[PBEsol] monoclinic GaAlN2 [#8], N-site C (site 2 of 6), 1 in 12 (remark: doubtful): total spin magnetic moment of the cell = 0.256 μB, maximum site-projected spin moment = 0.061 μB